Calculated properties

- La₂PdSi₃ in Fmmm, neutral palladium vacancy (VPd), 24-atom simulation cell, with respect to the elemental phases: DFT-PBEsol ΔEf 2.3 eV
- CdZn3Te4 in P-4m2, neutral Cd vacancy, 32-atom cell, from the pure elements: r²SCAN+D4 ΔEf 2.6 eV
- TiTa₃W₂N₆ in P3m1, neutral nitrogen vacancy (VN) (site 1 of 6), 48-atom simulation cell, with respect to the elemental phases: r²SCAN+rVV10 (remark: doubtful: it includes the strain energy of another functional's geometry) ΔEf 4.7 eV
- TiCoNi₂Si₂ in P2₁/m, neutral nickel vacancy (VNi) (4-fold site), 24-atom simulation cell, with respect to the elemental phases: MACE-MPA-0 (machine-learned potential) ΔEf 1.6 eV
- La2Ir4CuSi3 in P-4m2, neutral Ir vacancy (site 2 of 3), 30-atom cell, from the pure elements: DFT (r2SCAN) ΔEf 2.6 eV
- Cd₅B₃O₉F in Cm, neutral boron vacancy (VB) (site 2 of 2), 36-atom simulation cell, with respect to the elemental phases: DFT (r2SCAN) (remark: doubtful: it includes the strain energy of another functional's geometry) ΔEf 8.4 eV
- W3CoB3 in Cmcm, neutral Co vacancy, 42-atom cell, from the pure elements: DFT-PBEsol ΔEf 1.9 eV
- NbRhSi in Pnma, neutral rhodium vacancy (VRh), 24-atom simulation cell, with respect to the elemental phases: DFT (r2SCAN) ΔEf 3.1 eV
- Fe₂CoPt₉ in P4/mmm, neutral cobalt vacancy (VCo), 48-atom simulation cell, with respect to the elemental phases: DFT-PBEsol (remark: not the ground state) ΔEf 0.6 eV
- HfGaAl₂ in I4/mmm, neutral gallium on the aluminum site (GaAl), 36-atom simulation cell, with respect to the elemental phases: hybrid DFT (HSE06) (remark: doubtful: it includes the strain energy of another functional's geometry) ΔEf 0.0 eV
- Sc3HfPt12 in P4/mmm, neutral Pt-on-Sc antisite (site 2 of 2), 32-atom cell, from the pure elements: DFT (r2SCAN) ΔEf 5.0 eV
- half-Heusler YbPtSb, neutral nitrogen in an interstitial position (Nᵢ), 24-atom simulation cell, with respect to the elemental phases: DFT-PBEsol ΔEf 1.4 eV
- TaW₄MoN₆ in P3m1, neutral tantalum vacancy (VTa), 48-atom simulation cell, with respect to the elemental phases: DFT (r2SCAN) (remark: doubtful: a reported test of magnetic order or of stability may not show what is said of it) ΔEf -0.3 eV
- LaAg3In2 in P63/mmc, neutral La vacancy, 36-atom cell, from the pure elements: DFT-PBEsol (remark: doubtful) ΔEf 3.1 eV
- Mg₅Sc₃ in I4/mmm, neutral magnesium vacancy (VMg) (next to 8 Mg), 32-atom supercell, Mg-rich conditions: DFT-PBEsol ΔEf 1.4 eV
- TiRu₃O₈ in P2/m, neutral oxygen vacancy (VO) (site 4 of 4), 48-atom simulation cell, with respect to the elemental phases: DFT (r2SCAN) ΔEf 4.0 eV